Calculated properties

## MnCl2(10-14), reaction Mn* + 2 Cl* + 2 H(Me2amd)(g) → Mn vacancy + Mn(Me2amd)2(g) + 2 HCl(g) (Me2amd = N,N'-dimethylacetamidinate) at a top Mn atom (originally bonded to 5 Cl), 1.58 nm² cell
r2SCAN+rVV10 results
remark: this method missed its lab check on which materials etch
overall reaction energy, normalized per atom removed: 3.86 eV

## aqueous conversion of [WO2(C3H3O4)2(OH)]⁻ (distorted octahedral, singlet, ligand bound by 3 carboxyl O, protonated at carboxyl O ×2) to [WO(C3H2O4)(C3H3O4)(OH)2]⁻ (octahedral, singlet, ligand bound by 3 carboxyl O, protonated at carboxyl O), balanced by liquid water; ligand, in any protonation state: malonate
LC-ωPBE-D3(BJ)/SMD//B3LYP-D4 with no outer waters results
remark: not checked against measurements
standard ΔG at 25 °C: -6.2 kJ/mol

## gaseous RhCp(CO)(N2), name: carbonyl(cyclopentadienyl)(dinitrogen)rhodium
binary-encounter-Bethe (BEB) theory on G0W0 levels//ωB97X-D3(BJ) results
remark: not checked against measurements
Maxwellian EII rate coefficient at kT_e = 2 eV: 1.4e-15 m³/s
Maxwellian EII rate coefficient at kT_e = 3 eV: 7.7e-15 m³/s
Maxwellian EII rate coefficient at kT_e = 5 eV: 3.9e-14 m³/s
Maxwellian EII rate coefficient at kT_e = 10 eV: 1.8e-13 m³/s

## (2×2)-O_fcc/Pt(111) at θ_O = 0.25, O atom (in C8H10O2Ru; bonded to C; the lower in binding energy of 2 such) of the adsorbed product of the step Ru(dmbd)(CO)3 → Ru(dmbd)(CO)2* + CO* (dmbd = 2,3-dimethylbutadiene), coverage 0.94 per nm²
r2SCAN+rVV10 results
remark: the program warned about the relaxation's electronic state; the product may have lower forms
d_O-C: 1.17 Å
vertical offset Δz from the highest non-H atom of the pre-adsorption surface: 1.7 Å

## [As(C₆H₄O₂)₂(OH)₂]− in water, octahedral, singlet, ligand bound by 4 phenolic O; ligand, in any protonation state: catecholate
ωB97M-V/SMD//B3LYP-D4 with 12 explicit outer waters results
total intrinsic atomic orbital (IAO) charge on the outer waters: -0.20 e

## iron monoaluminide (1 1 1) in #221, 16.4 Å slab, relaxed in the 1×1 cell, cut between atomic planes 0.82 Å apart, with Fe outermost on one side and Al on the other, on the side cut with Al outermost, for the Fe atom 0.79 Å below the outermost atom
r2SCAN results
remark: a lower, probably false magnetic state was set aside
outward relaxation relative to the bulk-terminated position: -0.01 Å
in-plane shift Δr∥ from the bulk lattice site: 0.00 Å
QTAIM atomic charge: -1.99 e
d_min(Fe-Al): 2.451 Å

## initially adsorbate-free Mo(100) slab with S added at an areal density of 1.3 nm⁻², recoil ejection of Mo from the surface, kick along the outward normal to the Mo atom, which has 9 Mo-Mo and 1 Mo-S bonds to the surface and lies 1.42 Å below the highest atom, 0.79 nm² cell at 0 K, one trajectory after a recoil of 7.485 eV
r2SCAN molecular dynamics results
largest force drawing Mo back toward the surface: 3.89 eV/Å
vertical rise Δz of Mo at maximum force: 0.65 Å
polar angle of the outgoing velocity as the Mo comes free: 20 degrees
kinetic energy of the outgoing molybdenum atom transverse to the surface normal as it comes free: 0.04 eV
kinetic energy in the slab upon escape of the molybdenum atom: 0.51 eV
largest substrate-atom displacement u_max at the instant the emitted Mo gets clear: 0.46 Å

## gaseous MoCp2(OMe), name: bis(cyclopentadienyl)(methoxo)molybdenum
G0W0@ωB97X-D3(BJ)//ωB97X-D3(BJ) results
remark: not checked against measurements
binding energy of occupied level 25, counted from the highest, with levels of like energy grouped: 26.9 eV
binding energy of occupied level 26, counted from the highest, with levels of like energy grouped: 28.7 eV

## reaction Ru(CH3)(Cp)* → Ru(Cp)* + CH3* on Ru(0001)
harmonic transition-state theory on optB88-vdW//rev-vdW-DF2 results
remark: the same calculation in rev-vdW-DF2 missed its lab check on barriers; an adsorbate's ring lies on the surface, and has nearly left its metal; the barrier may be far too high, as the top wasn't joined to the reactant; no saddle, as the path falls straight to the products
200 °C forward rate constant, log10(k/s⁻¹): 8.1
300 °C forward rate constant, log10(k/s⁻¹): 8.8
400 °C forward rate constant, log10(k/s⁻¹): 9.3

## reaction SiH3Cl* → SiH3* + Cl* on Si-terminated MnP-type RhSi(011) (axes b < a < c) precovered with 4.4 PF3 per nm², 1.58 nm² cell
RPBE//rev-vdW-DF2 results
remark: an adsorbed state may be short-lived; the reactant is unbound in this method, so this means little
activation energy from the adsorbed reactant: 2.21 eV

## amorphous Si-O-C network in which 9% of the atoms are C and none are H (model stoichiometry Si₄₂C₁₀O₆₄), reaction Si-O + HBr → Si-Br + H-O of one molecule with one Si-O bond, at one 1.65 Å bond picked for a low transition state, with the attacked Si bonded to 3 O and 1 C, and the leaving O to 2 Si at an angle of 92° to the bond
r2SCAN+rVV10 results
remark: barely checked against measurements; the glass is a bond-switching model; probably about 0.2 eV too low, to judge by coupled cluster on molecules; the highest of 2 saddles
TS energy (relative to the isolated molecule and bare glass): -0.02 eV
ETS − E(lowest state of the molecule beside the bond): 0.52 eV

## rutile tin dioxide in #136, platinum incorporated on the tin sublattice, charge +1, spin 1/2, about D2h symmetry, nucleus: Sn with 6 O at 2.05 to 2.16 Å, 3.73 Å from the atom with the most spin, mean of 4 alike
HSE06 results
remark: the isotropic part lacks core polarization
smallest-magnitude principal value of the ¹¹⁹Sn hyperfine tensor: 39.2 MHz
intermediate-magnitude principal value of the ¹¹⁹Sn hyperfine tensor: 41.0 MHz
largest-magnitude principal value of the ¹¹⁹Sn hyperfine tensor: 44.9 MHz

## Ge dangling-bond defect (three Si nearest neighbors) near the interface of SiO₂ with (001)-oriented relaxed Si₀.₇₅Ge₀.₂₅, 0.5 Å into the Si0.75Ge0.25 from interface 2, total charge 0, reaction: Ge• + NH3 → Ge-NH2 + H
HISS results
remark: one path at one site in one model; the bonds that change differ from those named; the released atom ends up bonded, not free; an end point may not be fully relaxed; not checked against measurements
transition-state energy, ETS, with the bare neutral dangling bond and NH₃ in the gas phase as the energy zero: 1.92 eV

## monoclinic zirconia in #14, nitrogen–silicon complex (N_O–Si_Zr), charge +2, spin 1/2, on the O site with 3 Zr at a mean 2.09 Å, about C1 symmetry, nucleus: Zr with 6 O at 2.05 to 2.28 Å and 1 N at 2.24 Å, 2.24 Å from the atom with the most spin
PBEsol on HSE06 geometries results
⁹¹Zr nuclear quadrupole coupling constant (NQCC): 28.3 MHz
N↑ − N↓ in the atom's Voronoi cell: -0.006 electrons

## alpha-germanium, aluminum–nitrogen complex (Al_Ge–N_Ge), net spin 0 μB at charge 0 and 1 μB at charge -1
HISS results
remark: one charge is never the lowest (negative U)
generalised configuration coordinate offset ΔQ between the 0 and -1 charge states: 6.11 amu^½ Å
largest atom displacement on changing charge state, 0/-1: 0.58 Å

## amorphous GaZnO_x (Ga/Zn = 1/1), O atom (neighbours Ga at 1.83 Å (which has 4 O), Ga at 1.87 Å (4 O), Zn at 1.93 Å (3 O); 2.88 Å from the defect) at an O vacancy holding two H (charge 0; as two H on metals; the missing O was bonded to 2 Ga and 1 Zn; nearest metals Ga at 1.8 Å, Ga at 2.1 Å, Zn at 2.1 Å, Ga at 3.5 Å and Zn at 3.7 Å)
HSE06 on r2SCAN geometries results
remark: such values missed their lab check; a learned potential made the glass
¹⁷O quadrupolar coupling constant C_Q: 5.59 MHz
EFG asymmetry parameter η: 0.12

## interstitial H in amorphous In-Hf oxide (In:Hf = 5:1), mean over sites
DD-PBE0 results
remark: a learned potential made the glass; not checked against measurements; some of its traps are shallow in r2SCAN, and may ionise in a larger cell
total energy of the O–H configuration with two electrons trapped nearby minus that of the hydride, both at charge -1: -0.45 eV

## outward diffusion of P at the Si-terminated NbSi2(10-12) surface, 1.0 P atoms/nm², from its most stable site 2.15 to 4.3 Å deep to that up to 2.15 Å deep
r2SCAN+rVV10 on rescaled rev-vdW-DF2 geometries results
remark: not checked against measurements; metastable, as a structure with a displaced host atom lies over 1 eV lower; the saddle leads to a state with a displaced host atom; not the effective barrier, as the route passes a lower minimum that would trap the atom
energy of the saddle point relative to the starting site, without zero-point energy: 0.14 eV

## Si(100)-(2×1):I with one I per dimer atom, etch step (*Si)2(*SiI)SiI + H2O(g) → (*Si)2SiI(OH) + *SiHI (H2O breaking the Si-Si dimer bond), 1.18 nm² cell
RPBE//r2SCAN+rVV10 results
remark: not checked against measurements; includes the strain of a crowded layer
initial-state adsorption energy Ead (negative for binding): 0.02 eV
product energy relative to the separated reactants: 1.49 eV

## wurtzite zinc oxide in #186, nitrogen interstitial, charge 0, spin 1/2, about Cs symmetry, nucleus: Zn with 1 N at 1.94 Å and 3 O at 1.97 to 1.99 Å, 1.94 Å from the atom with the most spin
HSE06 results
⁶⁷Zn quadrupolar coupling constant CQ: -13.0 MHz
EFG asymmetry parameter η: 0.31
N↑ − N↓ in the atom's Voronoi cell: 0.010 electrons
l = 0 projected spin population in the atom's PAW sphere: -0.006 electrons
spin-up minus spin-down p occupation in the atom's PAW sphere: -0.005 electrons
d-orbital spin population in the atom's PAW sphere: 0.015 electrons

## one Cd atom on a free-standing trigonal-prismatic (1H) WSe₂ monolayer missing two adjacent Se atoms from its upper face, where it lands from below
r2SCAN+rVV10 results
net Bader charge of Cd: 0.07 e
Hirshfeld moment on Cd: 0.00 μB
M_tot: 0.0 μB
shortest Cd–Se interatomic distance: 3.50 Å

## SiH3SiH2 adsorbed on Si-terminated C54-TiSi2(111) precovered with 5.9 I per nm², 1.36 nm² cell
rev-vdW-DF2 results
remark: this method missed its lab check on clean surfaces; the layer rearranges into a higher form than its reference, and a lower one may exist; the layer has a lower arrangement that the search missed
E_form using SiH₄ gas and H₂ gas as references: -0.25 eV
ΔΔE_ads vs. clean surface (positive = weaker binding): 0.28 eV

## tetragonal strontium titanate in #140, molybdenum incorporated on the titanium sublattice, charge +1, spin 1/2, about C1 symmetry, nucleus: Ti with 6 O at 1.89 to 2.02 Å, 3.92 Å from the atom with the most spin
DD-PBE0 on HSE06 geometries results
remark: hardly checked against measurements for such a metal; some of the distortion may be the host's own
isotropic hyperfine parameter a for ⁴⁷Ti: 1.94 MHz
⁴⁷Ti anisotropic hyperfine coupling b (A∥ = a + 2b): 0.53 MHz

## hydroxylated m-HfO₂(1̄11) with terminal and bridging OH coverages of 2.3 and 2.3 nm⁻², Ti atom (bonded to 4 I, and to O of the surface) of intact adsorbed TiI4, coverage 0.76 per nm²
PBEsol ΔSCF on r2SCAN+rVV10 geometries results
remark: not checked against measurements; a bond of the surface opens; less sure, as electrons probably drifted into a level that the hole pulls down; less sure for a transition metal in a compound
core-level Ti 2p3/2 binding-energy shift (relative to Ti bonded to 4 I in gaseous titanium tetraiodide): -0.98 eV